DFT results

Formula & Symmetry & Case & Theory & Remark & Result \\
\hline
Pb$_{3}$Ga$_{3}$Ge$_{2}$SbO$_{14}$ & P321 & neutral gallium vacancy (VGa), 46-atom cell & DFT-PBEsol & - & net spin magnetisation per cell 1 Bohr magnetons; maximum site-projected spin moment 0.169 Bohr magnetons \\
Ba$_{2}$Ta$_{2}$O$_{7}$ & Cmcm & cesium at the barium position (CsBa) (12-fold site), 1 in 8 & DFT-r2SCAN & - & net spin magnetisation per cell 0.997 Bohr magnetons; maximum site-projected spin moment 0.078 Bohr magnetons \\
CsAgC$_{2}$ & P4$_{2}$/mmc & neutral hydrogen at an interstitial site (H$_\text{i}$), 32-atom cell & r2SCAN+rVV10 & - & net spin magnetisation per cell 1 Bohr magnetons; maximum site-projected spin moment 0.218 Bohr magnetons \\
NiAs-type titanium monosulphide & - & cobalt at the titanium position (CoTi), 1 in 18 & DFT-HSE06 & doubtful: the cells may be in different spin or electronic states, so their differences needn't come from the stated change & net spin magnetisation per cell 4.906 Bohr magnetons \\
Sr$_{3}$Ca$_{3}$As$_{4}$P$_{2}$ & P$\bar{6}$2m & neutral phosphorus vacancy (VP), 36-atom cell & BLYP & doubtful & net spin magnetisation per cell 0.250 Bohr magnetons; maximum site-projected spin moment 0.039 Bohr magnetons \\
BaCa2ZnSe4 & Cmcm & Lu substituting for Ba, 25% Lu & CAM-B3LYP & doubtful & net spin magnetisation per cell 0.000 Bohr magnetons; maximum site-projected spin moment 0.000 Bohr magnetons \\
In5Ga3Se5S3 & P3m1 & Hg substituting for Ga (site 2 of 3), 11.1% Hg & r2SCAN+D3(BJ)-ATM & doubtful & net spin magnetisation per cell 0.125 Bohr magnetons; maximum site-projected spin moment 0.011 Bohr magnetons \\
monoclinic AlNbO4 & C2/m & Zr substituting for Al, 1 in 6 & Hartree-Fock & - & net spin magnetisation per cell 1 Bohr magnetons; maximum site-projected spin moment 0.506 Bohr magnetons \\
AgC2N3 & Pnma & Te substituting for Ag, 1 in 8 & optPBE-vdW & doubtful & net spin magnetisation per cell 1.001 Bohr magnetons \\
SnSi$_{5}$C$_{6}$ & P$\bar{4}$m2 & neutral tin vacancy (VSn), 48-atom cell & MS0 & doubtful: the moment doesn't fit the electron count, so bands are partly filled on this k-mesh & net spin magnetisation per cell 1 Bohr magnetons; maximum site-projected spin moment 0.107 Bohr magnetons \\
2H-gallium monophosphide & - & cobalt at the gallium position (CoGa), 1 in 18 & PBEsol+SOC & - & net spin magnetisation per cell 1.999 Bohr magnetons; maximum site-projected spin moment 1.447 Bohr magnetons; maximum on-site orbital magnetic moment (absolute value) 0.107 Bohr magnetons \\
Cu$_{3}$Mo$_{2}$O$_{9}$ & P$\bar{1}$ & tungsten at the molybdenum position (WMo) (site 2 of 2), 1 in 4 & DFT-r2SCAN & doubtful: two programs disagree under PBEsol & net spin magnetisation per cell 6 Bohr magnetons \\
InGa6P7 & R3m & neutral In-on-P antisite (site 4 of 7), 42-atom cell & r2SCAN+D4 & doubtful: the moment doesn't fit the electron count, so bands are partly filled on this k-mesh & net spin magnetisation per cell 1.556 Bohr magnetons; maximum site-projected spin moment 0.178 Bohr magnetons \\
K2NiF4-type Ca2SiO4 & I4/mmm & V substituting for Ca, 1 in 10 & DFT-r2SCAN & - & net spin magnetisation per cell 3 Bohr magnetons; maximum site-projected spin moment 2.664 Bohr magnetons \\
GaS & R-3m & V substituting for S, 7.14% V & r2SCAN+D3(BJ) & - & net spin magnetisation per cell 5 Bohr magnetons; maximum site-projected spin moment 3.224 Bohr magnetons \\
Sc$_{2}$V$_{2}$O$_{7}$ & C2/m & sulfur at the oxygen position (S$_\text{O}$) (2-fold site), 14.3% S & LDA+U & - & net spin magnetisation per cell 2 Bohr magnetons; maximum site-projected spin moment 1.061 Bohr magnetons \\